Computed values

PBE predicts that the neutral O vacancy (site 4 of 4) in orthorhombic rhenium molybdenum oxide (Re2MoO9) (Cmmm) (24-atom supercell, elemental reference states) (remark: doubtful) has a formation energy of 3.15 eV. PET-MAD-S 1.6 (machine-learned potential) predicts that a neutral Te-on-Se antisite in rhombohedral Zn2SeTe (R3m) (biaxially strained by +0.5% in the (0001) plane ({111} in cubic notation), cell of 28 atoms, elemental reference states) has a formation energy of 0.48 eV. r2SCAN gives the neutral N self-interstitial in calcite-type sodium nitrate (30-atom supercell, elemental reference states) a formation energy of 2.45 eV. r2SCAN predicts that a neutral In-on-Sc antisite in rhombohedral scandium indium aluminum oxide (ScInAl2O6) (R3) (40-atom supercell, elemental reference states) has a formation energy of 5.02 eV. LDA gives a neutral B-on-Al antisite in AlBNP (P-6m2) (48-atom cell, from the pure elements) (remark: doubtful: it includes the strain energy of another functional's geometry) a formation energy of 1.39 eV. PET-OMat-S (machine-learned potential) predicts that the neutral Mg vacancy in triclinic Li-Mg compound Li3Mg2 (P-1) (35-atom supercell, Li-rich conditions) has a formation energy of 0.59 eV. PET-OMAD-S (machine-learned potential) predicts that the neutral Ge vacancy (site 2 of 3) in monoclinic Si2CGe (Cm) (36-atom supercell, elemental reference states) has a formation energy of 1.22 eV. SevenNet-l3i5 (machine-learned potential) gives the neutral B self-interstitial in cubic europium hexaboride (Pm-3m) (28-atom supercell, Eu-rich conditions) a formation energy of 3.28 eV. PBEsol predicts that a neutral monovacancy in hexagonal osmium (P63/mmc) (36-atom supercell, elemental reference states) (remark: doubtful) has a formation energy of 3.40 eV. PET-OMat-S (machine-learned potential) predicts that a neutral Hg-on-S antisite in tetragonal cadmium mercury sulfide (CdHgS2) (P-4m2) (32-atom supercell, elemental reference states) has a formation energy of 2.19 eV. PBE gives the neutral Si vacancy (next to 2 Ge and 2 Si) in orthorhombic GeSi2 (Imm2) (30-atom supercell, Ge-rich conditions) a formation energy of 3.20 eV. LDA predicts that a neutral Se vacancy in a sheet of Ga2SeS (32-atom cell, from the pure elements) (remark: doubtful: it includes the strain energy of another functional's geometry) has a formation energy of 2.86 eV. PBEsol gives the neutral Si vacancy in orthorhombic Si2CN4 (Aea2) (28-atom supercell, elemental reference states) a formation energy of 12.07 eV. PBE predicts that a neutral Ti-on-Ba antisite in tetragonal BaTiO3 (P4mm) (40-atom cell, from the pure elements) has a formation energy of 2.29 eV. vdW-DF-cx predicts that the neutral Zr vacancy in cubic Laves phase ZrV2 (24-atom supercell, V-rich conditions) has a formation energy of 4.13 eV. MACE-MPA-0 (machine-learned potential) predicts that a neutral Ga-on-P antisite (next to 3 Al and 1 Ga) in trigonal GaAlNP (P3m1) (+0.8% biaxial (0001) strain, 32-atom supercell, elemental reference states) has a formation energy of 2.55 eV. r2SCAN gives a neutral Zn-on-S antisite in monoclinic Zn4SSeTe2 (Cm) (32-atom supercell, elemental reference states) a formation energy of 4.44 eV. MACE-MPA-0 (machine-learned potential) gives the neutral Si vacancy (9-fold site) in trigonal tungsten ruthenium silicide (WRuSi) (P31m) (27-atom supercell, elemental reference states) a formation energy of 2.33 eV. PET-MAD-S 1.6 (machine-learned potential) predicts that the neutral Ag vacancy in tetragonal calcium silver phosphide (CaAg2P2) (I4/mmm) (25-atom supercell, elemental reference states) has a formation energy of -0.23 eV. r2SCAN predicts that a neutral Ni-on-Mn antisite in B2 NiMn (32-atom supercell, Ni-rich conditions) (remark: doubtful: it includes the strain energy of another functional's geometry) has a formation energy of 0.21 eV. SevenNet-l3i5 (machine-learned potential) predicts that the neutral N vacancy (next to 2 Si) in tetragonal ZrSi4GeN8 (I-4) (28-atom supercell, elemental reference states) has a formation energy of 3.62 eV. PBEsol predicts that the neutral P vacancy (site 5 of 6) in trigonal gallium aluminum phosphide (Ga5AlP6) (P3m1) (48-atom supercell, elemental reference states) (remark: doubtful: it includes the strain energy of another functional's geometry) has a formation energy of 3.18 eV. PBEsol predicts that a neutral Bi interstitial in pyrite-type PtBi2 (Pa-3) (24-atom cell, Bi-rich) has a formation energy of 2.88 eV. SevenNet-l3i5 (machine-learned potential) predicts that a neutral Ge vacancy (site 1 of 3) in SiGe7 (R3m) (under +1.6% of biaxial strain in the (111) plane, 32-atom cell, Si-rich) has a formation energy of 1.74 eV.